{"compound": "ruthenium monoaluminide (RuAl)", "space_group": "Pm-3m", "system": "(6 5 -1) face, unreconstructed, vicinal to (110)", "method": "r²SCAN+rVV10 on rescaled PBEsol geometries", "remark": "not checked against measurements; run without spin, though a magnetic state lies lower", "workfunction [eV]": 4.78}
{"compound": "molybdenum (Mo)", "space_group": "Im-3m", "system": "(5 5 -2) face, unreconstructed, vicinal to (110)", "method": "r²SCAN+rVV10 on rescaled PBEsol geometries", "remark": "not checked against measurements", "workfunction [eV]": 4.23}